Within r2SCAN+rVV10, an AlP (111)A/Cu2MgSiSe4 (010) junction is found to have a work per unit area to separate the interface into two free surfaces of 0.841 J m⁻², a shortest distance across the interface of 2.27 angstrom and an interfacial dipole of 0.0829 eV. Within r2SCAN+rVV10, Ti5Te4 (space group I4/m) is found to have a Wad on Zn(0001) (r²SCAN+rVV10) of 0.69 J m⁻².